{"formula": "Sn3As2S6", "sg": "P-3", "xc": "MACE-MPA-0 (machine-learned potential)", "shear modulus (Hill average) [GPa]": 10.16, "Young's modulus (Hill average) [GPa]": 27.48, "elastic constant C11 [GPa]": 40.97, "elastic constant C12 [GPa]": 25.87, "elastic constant C13 [GPa]": 24.64, "elastic constant C33 [GPa]": 48.26}
{"formula": "(010)-oriented Pd2Ni3GeSi3 surface", "sg": "Amm2", "case": "21.5 Å thick film", "xc": "hybrid DFT (HSE06)", "remark": "doubtful: it includes the strain energy of another functional's geometry", "surface energy [J/m2]": 1.6}
{"formula": "YScGe2", "sg": "Pmc21", "case": "neutral Ge vacancy (next to 2 Ge, 4 Sc and 3 Y), 32-atom cell", "xc": "DFT (r2SCAN)", "mean outward shift of the defect site's first shell of neighbours [Å]": -0.020, "largest shift of a host atom [Å]": 0.257}
{"formula": "K2TeBr4I2", "sg": "C2/m", "case": "neutral I-on-Te antisite, 36-atom cell", "xc": "DFT (PBEsol)", "remark": "doubtful", "theoretical widest gap near the Fermi level [eV]": 0.507}
{"formula": "Nb5W2", "sg": "I4/mmm", "case": "neutral W vacancy, 35-atom cell", "xc": "DFT (r2SCAN)", "largest shift of a host atom [Å]": 0.075}
{"formula": "TaVPd6", "sg": "P4/mmm", "case": "Ti substituting for V, 1 in 4", "xc": "hybrid DFT (HSE06)", "density of states within about 0.4 eV of the Fermi level [states/eV per atom]": 0.293, "net spin moment of the cell [μB]": 7.835, "largest spin moment on one atom [μB]": 2.377}
{"formula": "AlSCl", "sg": "C2/m", "xc": "r²SCAN+D3(BJ)", "lattice constant a [Å]": 13.62, "lattice constant b [Å]": 3.644, "lattice constant c [Å]": 6.445}
{"formula": "NaLiTe", "sg": "P-62m", "case": "Bi(Te) (next to 6 Li and 3 Na), 1/9 substitution", "xc": "DFT (r2SCAN)", "lattice constant a [Å]": 7.463, "lattice constant c [Å]": 4.621, "mean distance from the doped site to its 9 nearest neighbours [Å]": 3.085, "change in volume per atom [%]": 0.713}
{"formula": "Ba3Ta2O7", "sg": "I4/mmm", "case": "neutral C(i), 24-atom supercell", "xc": "DFT (PBEsol)", "density of states within about 0.4 eV of the Fermi level [states/eV per atom]": 0.218}
{"formula": "ordered BaTe0.25Se0.75", "sg": "Im-3m", "xc": "MS2", "remark": "doubtful: it includes the strain energy of another functional's geometry", "energy of formation [eV/atom]": -1.9}
{"formula": "MnCr2O8", "case": "free-standing 2D crystal", "xc": "DFT (r2SCAN)", "lattice constant a [Å]": 5.003, "height between the outermost atoms [Å]": 6.371}
{"formula": "FePtNi", "sg": "P4mm", "case": "neutral Pt(Fe) (14-fold site), 24-atom supercell, elemental reference states", "xc": "DFT (r2SCAN)", "defect formation energy [eV]": -0.1}
{"formula": "Y4RuNi3", "sg": "P4/mmm", "case": "(110) surface, 11.8 Å film", "xc": "r²SCAN+rVV10", "work function [eV]": 3.5}
{"formula": "(110)-oriented MoRu2 surface", "sg": "C2/m", "case": "5.2 Å thick film", "xc": "DFT (PBEsol)", "surface energy [J/m2]": 3.4}
{"formula": "AcCuOS", "sg": "P4/nmm", "xc": "hybrid DFT (HSE06)", "lattice constant a [Å]": 4.086, "lattice constant c [Å]": 8.713, "density [g/cm³]": 7.730, "mean distance to the nearest neighbour [Å]": 2.436, "mean distance from S to its 4 nearest neighbours [Å]": 2.437}
{"formula": "Ti2Ag", "sg": "I4/mmm", "case": "Al(Ti), 1/18 substitution", "xc": "HSEsol", "density of states within about 0.4 eV of the Fermi level [states/eV per atom]": 0.412}
{"formula": "Cs2AgAuCl2Br4", "sg": "I4/mmm", "case": "(100) surface, 11.3 Å film", "xc": "DFT (r2SCAN)", "surface energy [J/m2]": 0.2}
{"formula": "Ge5Si", "sg": "R32", "case": "neutral Si(i), 48-atom supercell", "xc": "DFT (PBEsol)", "theoretical gap between filled and empty levels [eV]": 0.000}
{"formula": "AuAl", "sg": "P4/nmm", "case": "neutral Va(Al), in the aluminum-rich limit, using a cell of 32 atoms", "xc": "DFT (PBEsol)", "defect formation energy [eV]": 0.7}
{"formula": "Y2MnAsO8", "sg": "I-4m2", "case": "(100) surface, 7.1 Å film", "xc": "HISS", "theoretical band gap [eV]": 4.1}
{"formula": "(001)-oriented AgCu surface", "sg": "P21/m", "case": "12.0 Å thick film", "xc": "DFT (PBEsol)", "density of states within about 0.2 eV of the Fermi level [states/eV per atom]": 0.297}
{"formula": "MoNCl3", "sg": "P-1", "case": "neutral Mo vacancy (site 2 of 2), 40-atom cell, from the pure elements", "xc": "DFT-LDA", "remark": "doubtful: it includes the strain energy of another functional's geometry", "defect formation energy [eV]": 6.9}
{"formula": "Hf3SiO8", "sg": "P-43m", "case": "neutral Va(O) (3-fold site), 48-atom supercell, elemental reference states", "xc": "DFT (PBEsol)", "defect formation energy [eV]": 6.2}
{"formula": "(001)-oriented SrZnGa2 surface", "sg": "Cmcm", "case": "6.7 Å thick film", "xc": "DFT (r2SCAN)", "work function [eV]": 2.5}
{"formula": "MgMoIr2", "sg": "P4/mmm", "case": "Pd(Ir), 1/16 substitution", "xc": "mBEEF", "density of states within about 0.4 eV of the Fermi level [states/eV per atom]": 0.531}
{"formula": "W2MoCrC3N", "sg": "P1", "xc": "PET-OMat-S (machine-learned potential)", "bulk modulus [GPa]": 349}
{"formula": "(110)-oriented K2NiO2 surface", "sg": "I4/mmm", "case": "8.3 Å thick film", "xc": "DFT (PBEsol)", "surface energy [J/m2]": 0.2}
{"formula": "(11-20)-oriented CsSrSbBr6 surface", "sg": "P312", "case": "15.2 Å thick film", "xc": "vdW-DF2", "remark": "doubtful: the cells may differ in a second way, such as a distortion that only some of them made, so their differences needn't come from the stated change", "ionization energy [eV]": 6.7}
{"formula": "Pd5Au2Cu", "sg": "I4/mmm", "case": "Ag substituting for Pd (next to 4 Au and 8 Pd), 1 in 20", "xc": "PET-OMAD-S (machine-learned potential)", "substitution energy [eV]": 0.1}
{"formula": "Ti3Rh2Pt2", "sg": "C2/m", "xc": "SG4", "volume [Å³/atom]": 15}
{"formula": "Ta3Al2C", "sg": "P4132", "case": "Tl(Al), 1/16 substitution", "xc": "DFT (r2SCAN)", "lattice constant a [Å]": 7.075, "mean distance from the doped site to its 12 nearest neighbours [Å]": 2.924, "change in volume per atom [%]": 0.714}
{"formula": "NaRaIrH6", "sg": "F-43m", "case": "neutral O interstitial, 36-atom cell, from the pure elements", "xc": "DFT (r2SCAN)", "remark": "doubtful", "defect formation energy [eV]": 2.4}